First-principles data

rev-vdW-DF2 predicts that CH3CHC(O)CHCCHCHC adsorbed on Ru(0001) has a shortest C–Ru bond length between adsorbate and surface of 1.99 angstrom, a shortest O–Ru bond length between adsorbate and surface of 2.07 angstrom, a maximum C–C bond distance in the adsorbate of 1.51 angstrom and a C–O bond length in the adsorbate of 1.33 angstrom.